[DFT (PBEsol)] beta-Ga2O3 (C2/m), interstitial N atom (N_{i}), charge state q = 0, spin S = 1/2: on-site force constant of N along the softest direction = 4.4 eV/Å², middle eigenvalue of the on-site force-constant matrix of N = 28.8 eV/Å², on-site force constant of N along the stiffest direction = 45.7 eV/Å²